Computed values

r²SCAN run on InGaZnO4 quenched into the amorphous state at 3 K ps⁻¹, H atom (of a hydroxyl; nearest O at 0.967 and 2.08 Å; its O has Zn at 2.00 Å (which has 3 O), In at 2.08 Å (6 O)) at interstitial H (charge -1; as a hydroxyl; nearest metals Zn at 2.5 Å, In at 2.5 Å, Zn at 2.5 Å, In at 2.6 Å and Zn at 2.6 Å) (remark: such values missed their lab check, which had only other elements; a learned potential made the glass; it may ionize in a larger cell; metals trap two of the electrons, and in HSE06 such forms are almost never as stable as charge +1; includes a lasting rearrangement of the glass) finished: nuclear quadrupole coupling constant C_Q of ²H = 0.288 MHz, EFG tensor asymmetry = 0.08